formula & space group & system & theory & remark & result \\
\hline
orthorhombic barium silver copper selenide BaAgCuSe2 & Cmme & - & MACE-MPA-0 (machine-learned potential) & - & ΔH_f -0.8 eV/atom \\
orthorhombic Rb2PdSSe & Cmc21 & (100)-oriented surface, 7.4 Å slab & HISS & - & EA 1.5 eV \\
CdZn2S3 & P63mc & Al substituting for Zn (site 2 of 2), 1 in 16 & HSE & doubtful: it includes the strain energy of another functional's geometry & substitutional energy 1.1 eV \\
monoclinic mercury zinc telluride Hg3Zn5Te8 & Cm & aluminum-for-zinc substitution (site 3 of 4), 1/10 substitution & r²SCAN & - & lattice parameter a 15.38 Å; cell parameter along the b axis 8.917 Å; c-axis lattice parameter 7.756 Å; average nearest-neighbor distance at the 4-coordinate dopant site 2.648 Å; ΔV_atom/V_atom 1.213 % \\
orthorhombic ZnGaNO & Pmc21 & (010)-oriented surface, 5.6 Å slab & HLE17 & - & EA 4.8 eV \\
rhombohedral In6Al2P7Sb & R3m & neutral phosphorus-on-indium antisite defect (site 4 of 6), vs. pure elements, 48 atoms/cell & r²SCAN+D3(BJ)-ATM & - & E_form 1.1 eV \\
trigonal Hf-Zr-V-Bi compound Hf3Zr3VBi2 & P31m & neutral zirconium-on-bismuth antisite defect, calculated in a cell of 27 atoms & EV93 & doubtful: the average over energy may be far from the value at the Fermi level itself, and can even change the other way & DOS within ~0.4 eV of E_F 0.914 states/eV per atom \\
monoclinic CdHgSTe & Pm & - & r²SCAN & - & lattice parameter a 6.187 Å; cell parameter along the b axis 4.418 Å; c-axis lattice parameter 13.26 Å \\
tetragonal Ca-Zn compound CaZn11 & I41/amd & neutral zinc vacancy (site 1 of 3), supercell of 24 atoms, under calcium-rich conditions & OFR2 & doubtful: it includes the strain energy of another functional's geometry & E_form 0.5 eV \\
monoclinic gallium aluminum arsenide Ga4AlAs5 & Cm & (010)-oriented surface, 8.1 Å slab & DFT-LDA & - & ionization potential 5.2 eV \\
rock-salt SnSe & Fm-3m & (110) surface, 6.3 Å film & MACE-MPA-0 (machine-learned potential) & - & surface energy 0.4 J/m2 \\
tetragonal Zr-Ti compound ZrTi4 & I4/m & - & r²SCAN & - & volume per atom 18 A^3/atom \\